1. Ag2NiF6 (P42/mnm): r²SCAN+U d_NN(Ni–F) 1.91 Å, d_NN(Ag–F) 2.09 Å
2. CaLaCrVO6 (Pc): r²SCAN+U d_NN(V–O) 1.88 Å, d_NN(Cr–O) 1.95 Å, d_NN(Ca–O) 2.36 Å, d_NN(La–O) 2.38 Å
3. In3AlN4 (Cm): DFT-r2SCAN ε_inf 6.76, ionic contribution to the dielectric constant 4.91, refractive index 2.60, birefringence 0.054, below-gap reflectance 0.197, electronic polarizability 17.8 Å³ per formula unit
4. CeHf3O8 (P-1), at 300 K: DFT-r2SCAN lattice thermal conductivity along the a axis 3.4 W/(m·K), κ_lat (b axis) 3.6 W/(m·K), c-axis phonon thermal conductivity k_ph 3.0 W/(m·K)